When MnTi3Ta2 (R-3m, No. 166) is calculated with MACE-MPA-0 (machine-learned potential), the G_Hill is 60.76 GPa, the polycrystalline Young's modulus (Hill) is 162.7 GPa, the second-order elastic constant C11 is 245.4 GPa, the second-order elastic constant C12 is 95.56 GPa, the second-order elastic constant C13 is 138.8 GPa and the second-order elastic constant C33 is 299.4 GPa.
We ran PBEsol on tribarium silicate (P-43m, No. 215) and found that its G_Hill is 30.73 GPa, its polycrystalline Young's modulus (Hill) is 82.00 GPa, its second-order elastic constant C11 is 114.3 GPa, its second-order elastic constant C12 is 66.45 GPa and its second-order elastic constant C44 is 36.35 GPa.
We ran PET-OMat-S (machine-learned potential) on Ti4NbCo3 (P4/mmm) and found that its G_Hill is 46.69 GPa, its polycrystalline Young's modulus (Hill) is 126.9 GPa, its second-order elastic constant C11 is 206.9 GPa, its second-order elastic constant C12 is 138.9 GPa, its second-order elastic constant C13 is 120.8 GPa and its second-order elastic constant C33 is 180.8 GPa.
When CuInAl4O8 (F-43m) is calculated with MACE-MPA-0 (machine-learned potential), the G_Hill is 71.09 GPa, the polycrystalline Young's modulus (Hill) is 188.8 GPa, the second-order elastic constant C11 is 246.8 GPa, the second-order elastic constant C12 is 150.8 GPa, the second-order elastic constant C44 is 92.49 GPa and the Hill-averaged Poisson ratio is 0.328.
When FeScBa2O6 (Fm-3m, No. 225) is calculated with LC-ωPBE (remark: not the ground state), the G_Hill is 109.4 GPa, the polycrystalline Young's modulus (Hill) is 270.8 GPa, the second-order elastic constant C11 is 297.4 GPa, the second-order elastic constant C12 is 108.9 GPa, the second-order elastic constant C44 is 120.8 GPa and the largest single-site spin moment (m_max) is 2.581 μ_B.
We ran MACE-MPA-0 (machine-learned potential) on W4Mo3 (R3m) and found that its G_Hill is 137.4 GPa, its polycrystalline Young's modulus (Hill) is 363.6 GPa, its second-order elastic constant C11 is 517.7 GPa, its second-order elastic constant C12 is 247.3 GPa, its second-order elastic constant C13 is 261.6 GPa and its second-order elastic constant C33 is 509.5 GPa.
When Pb2K2Se3 (C2/m, No. 12) is calculated with PET-OMat-S (machine-learned potential), the G_Hill is 6.45 GPa, the polycrystalline Young's modulus (Hill) is 17.09 GPa, the Hill-averaged Poisson ratio is 0.325, the speed of sound (longitudinal, polycrystalline) is 2.340 km/s, the transverse acoustic velocity vT in polycrystalline form is 1.193 km/s and the Debye characteristic temperature from elastic data is 118.2 K.
When Nb3C2 (P4/mbm, No. 127) is calculated with MACE-MPA-0 (machine-learned potential), the G_Hill is 123.1 GPa, the polycrystalline Young's modulus (Hill) is 323.2 GPa, the second-order elastic constant C11 is 431.6 GPa, the second-order elastic constant C12 is 243.3 GPa, the second-order elastic constant C13 is 179.0 GPa and the second-order elastic constant C33 is 517.0 GPa.
We ran EAM (force field) on W2TaAl (P42/mmc) and found that its G_Hill is 96.17 GPa, its polycrystalline Young's modulus (Hill) is 254.1 GPa, its second-order elastic constant C11 is 403.1 GPa, its second-order elastic constant C12 is 138.9 GPa, its second-order elastic constant C13 is 149.2 GPa and its second-order elastic constant C33 is 453.2 GPa.
When Ti4Pt4SnSi3 (I-42m) is calculated with PET-OMAD-S (machine-learned potential), the G_Hill is 67.58 GPa, the polycrystalline Young's modulus (Hill) is 178.0 GPa, the second-order elastic constant C11 is 227.9 GPa, the second-order elastic constant C12 is 127.3 GPa, the second-order elastic constant C13 is 128.9 GPa and the second-order elastic constant C33 is 229.3 GPa.
We ran HSE06 on InAl3Mn2 (Fmmm, No. 69) (remark: doubtful) and found that its G_Hill is 40.52 GPa, its polycrystalline Young's modulus (Hill) is 98.75 GPa, its highest zone-center phonon frequency of the computed cell is 347.7 cm-1, its mixing energy relative to MnAl2 and MnIn2 in the P4/mmm structure is 47.72 meV atom⁻¹, its Hill-averaged Poisson ratio is 0.218 and its speed of sound (longitudinal, polycrystalline) is 5.084 km/s.
We ran SevenNet-0 (machine-learned potential) on PdMn2Hf3 (P4/mmm, No. 123) and found that its G_Hill is 36.13 GPa, its polycrystalline Young's modulus (Hill) is 100.7 GPa, its second-order elastic constant C11 is 221.2 GPa, its second-order elastic constant C12 is 147.6 GPa, its second-order elastic constant C13 is 120.5 GPa and its second-order elastic constant C33 is 210.8 GPa.
We ran PBEsol on Ga4InAs5 (R3m, No. 160) and found that its G_Hill is 37.73 GPa, its polycrystalline Young's modulus (Hill) is 94.83 GPa, its second-order elastic constant C11 is 120.4 GPa, its second-order elastic constant C12 is 39.68 GPa, its second-order elastic constant C13 is 32.88 GPa and its second-order elastic constant C33 is 133.4 GPa.
When CdCs2SeS (Ima2, No. 46) is calculated with MACE-MPA-0 (machine-learned potential), the G_Hill is 6.70 GPa, the polycrystalline Young's modulus (Hill) is 18.02 GPa, the highest zone-center phonon frequency of the computed cell is 228.1 cm-1, the mixing energy relative to Cs2CdS2 and Cs2CdSe2 in the Ibam structure is -1.088 meV atom⁻¹, the Hill-averaged Poisson ratio is 0.345 and the speed of sound (longitudinal, polycrystalline) is 2.574 km/s.
When Pt6W3CrV2 (C2/m, No. 12) is calculated with PET-OMat-S (machine-learned potential) (remark: not the ground state), the G_Hill is 131.6 GPa, the polycrystalline Young's modulus (Hill) is 332.7 GPa, the highest zone-center phonon frequency of the computed cell is 247.8 cm-1, the Hill-averaged Poisson ratio is 0.264, the speed of sound (longitudinal, polycrystalline) is 4.858 km/s and the transverse acoustic velocity vT in polycrystalline form is 2.752 km/s.
When SnHgAg2S3Te (Cm, No. 8) is calculated with PET-MAD-S 1.6 (machine-learned potential), the G_Hill is 12.69 GPa, the polycrystalline Young's modulus (Hill) is 34.66 GPa, the Hill-averaged Poisson ratio is 0.365, the speed of sound (longitudinal, polycrystalline) is 3.170 km/s, the transverse acoustic velocity vT in polycrystalline form is 1.461 km/s and the Debye characteristic temperature from elastic data is 164.4 K.